First-principles data

r2SCAN+U run on MgInVO4 [P4122] finished: shear modulus = 61.0 GPa, E = 164 GPa, negative ratio of transverse to axial strain = 0.34, ρ_calc = 5.23 g cm⁻³, modulus of hydrostatic compression = 171 GPa, Ranganathan–Ostoja-Starzewski anisotropy index = 1.1